Computed values

Q: What does DFT (r2SCAN) give for Ni2Pt3 in P-3m1?
A: The volumetric mass density is 16.82 g/cc, the formation energy with respect to competing phases is 8 meV/atom, the E<sub>coh</sub> per atom is 5.39 eV atom⁻¹ and the DOS(E<sub>F</sub>) is 0.45 per eV per atom.